First-principles data

1. CHCHCHCCH adsorbed on Co/Si-terminated CoSi2(110): rev-vdW-DF2 shortest bond from adsorbate C to surface Si 1.86 Å, shortest bond from adsorbate C to surface Co 2.08 Å, C-H bond length within the adsorbate 1.10 Å, longest C-C bond length within the adsorbate 1.44 Å